{"formula": "rhombohedral GaScMgO4", "sg": "R3m, No. 160", "xc": "GGA-PBEsol", "electron effective mass m* [m₀]": 0.41}
{"formula": "TiNiCu", "sg": "I4mm", "case": "neutral Cu vacancy, 27-atom cell, from the pure elements", "xc": "GGA-PBE", "energy of formation [eV]": 1.31}
{"formula": "GeSi15", "sg": "Amm2", "case": "neutral Si vacancy (site 6 of 8), 32-atom cell, Si-rich", "xc": "PET-OMat-S (machine-learned potential)", "energy of formation [eV]": 3.57}
{"formula": "monoclinic Ta2InLuO8", "sg": "P2, No. 3", "case": "Sc substituting for Lu (Sc_Lu), 1 of 4 replaced", "xc": "HSE06+D3(BJ)", "calculated largest spacing between adjacent energy levels near the Fermi level [eV]": 5.337, "calculated highest occupied to lowest unoccupied eigenvalue gap [eV]": 5.337}